We ran DFT-HSE06 on CsKIn2F6 (P21/m, #11) and found that its calculated electronic band gap is 4.38 eV.
When NaAlO2 (P41212) is calculated with DFT-HSE06, the calculated electronic band gap is 5.46 eV.
When Y3ZrO6 (R-3, #148) is calculated with DFT-HSE06, the calculated electronic band gap is 0.45 eV.
When Ba2IF3 (P4/nmm, #129) is calculated with DD-r2SCANH with spin-orbit coupling, the calculated electronic band gap is 6.45 eV.
When CaY4AgAlBi (P21/m, #11) is calculated with DFT-r2SCAN, the calculated electronic band gap is 0.00 eV.
When KBa2HfTaO7 (P4/nmm, #129) is calculated with DFT-HSE06, the calculated electronic band gap is 3.59 eV.
When LiMgAl3P4 (Pmn21) is calculated with DFT-HSE06, the calculated electronic band gap is 2.58 eV.
We ran DD-r2SCANH with spin-orbit coupling on Cu2Zn2Ge3I12 (P-1, #2) and found that its calculated electronic band gap is 2.78 eV.
We ran DFT-r2SCAN on AuPS (Pnma, #62) and found that its calculated electronic band gap is 0.22 eV.
When Bi8Cu7RuO8Se8 (P-4m2, #115) is calculated with DFT-HSE06, the calculated electronic band gap is 0.45 eV.
We ran DFT-r2SCAN on MnFe4Si3 (Amm2) and found that its calculated electronic band gap is 0.00 eV.
We ran DFT-HSE06 on Li2Mg12InGaS16 (P4/mmm) and found that its calculated electronic band gap is 2.63 eV.
We ran DD-r2SCANH with spin-orbit coupling on Sn3BN3 (P63/m, #176) and found that its calculated electronic band gap is 0.71 eV.
When CdGaON (P-3m1, #164) is calculated with DD-r2SCANH with spin-orbit coupling, the calculated electronic band gap is 1.08 eV.
We ran DFT-HSE06 on MgRuP (Pnma, #62) and found that its calculated electronic band gap is 0.00 eV.
We ran r2SCAN+U on TiGe2V2O10 (P42/mnm, #136) and found that its calculated electronic band gap is 1.18 eV.
When Cr2Te4O11 (P21/c, #14) is calculated with DFT-r2SCAN, the calculated electronic band gap is 2.25 eV.
When Tl4SeCl2 (I-42d, #122) is calculated with G0W0 with spin-orbit coupling, the calculated electronic band gap is 1.89 eV.
When beryllium silicon nitride (Pna21, #33) is calculated with DFT-HSE06, the calculated electronic band gap is 5.50 eV.
When Sc8RuPd5CuHg (P4/nmm) is calculated with DFT-r2SCAN, the calculated electronic band gap is 0.00 eV.
We ran DD-RSH-CAM with spin-orbit coupling on LiPtRhO4 (P4122) and found that its calculated electronic band gap is 4.15 eV.
When SrPtSb (P-6m2, #187) is calculated with r2SCAN+rVV10, the calculated electronic band gap is 0.00 eV.
We ran DD-RSH-CAM with spin-orbit coupling on Li9WN5 (I-4, #82) and found that its calculated electronic band gap is 4.58 eV.
When Cs15AgCa16I16Br32 (Cm, #8) is calculated with r2SCAN0, the calculated electronic band gap is 5.78 eV.
When Ga7Ti8IrO28 (P1) is calculated with DFT-HSE06, the calculated electronic band gap is 3.25 eV.
When BeCN2 (P-1) is calculated with DFT-r2SCAN, the calculated electronic band gap is 2.73 eV.
When LuScO3 (Ibca) is calculated with DFT-HSE06, the calculated electronic band gap is 5.67 eV.
We ran DFT-HSE06 on magnesium metastannate (Ibca, #73) (non-spin-polarized) and found that its calculated electronic band gap is 3.90 eV. As measured, MgSnO3 (phase not stated) has an optical gap of 3.38 eV (film, direct allowed, spray-deposited from 1:1 Mg:Sn solution, annealed at 500 C, Tauc plot).
When HgAl2S4 (Fd-3m, #227) is calculated with G0W0 with spin-orbit coupling, the calculated electronic band gap is 2.71 eV.
When Li17MnN6 (Pmmm, #47) is calculated with DFT-HSE06, the calculated electronic band gap is 0.91 eV.
We ran an optimally tuned hybrid with spin-orbit coupling on ZnAl6As4Se4 (I-42m, #121) and found that its calculated electronic band gap is 2.89 eV.
We ran DFT-HSE06 on AgTa3S6 (P321, #150) and found that its calculated electronic band gap is 0.00 eV.